Calculated properties

polar o-Hf<sub>0.5</sub>Zr<sub>0.5</sub>O<sub>2</sub> with 6.25% of the cations replaced by Ge, in-plane lattice fixed to the polar phase's (111) plane at 0% biaxial strain, most stable orientation of this phase, one Hf<sub>15</sub>Zr<sub>15</sub>Ge<sub>2</sub>O<sub>64</sub> special quasirandom structure; r2SCAN+rVV10; effective CN of Ge: 5.6; mean bond length at Ge sites: 1.920 Å; effective CN of Hf: 6.5; mean bond length at Hf sites: 2.118 Å; effective CN of Zr: 6.6; mean bond length at Zr sites: 2.137 Å